DFT results

Q: What does r2SCAN give for the (100) LaIn₆ surface [P4/nbm, #125] (thickness t = 9.8 Å)?
A: The specific surface energy is 0.76 J/m².

Task: estimate the HSE12+SOC result for a (100) slab of BaSO₄ (barium sulfate) [Pnma, #62] (thickness t = 13.3 Å) (remark: doubtful: it includes the strain energy of another functional's geometry).
Answer: specific surface energy 0.57 J/m²

Task: estimate the WC result for the (110) LaPtAs surface [I4₁md, #109] (thickness t = 7.4 Å) (remark: doubtful: it includes the strain energy of another functional's geometry).
Answer: specific surface energy 1.18 J/m²

Task: estimate the SevenNet-l3i5 (machine-learned potential) result for the (001) ScNiGa₂ surface [Cmcm, #63] (thickness t = 6.4 Å).
Answer: specific surface energy 1.25 J/m²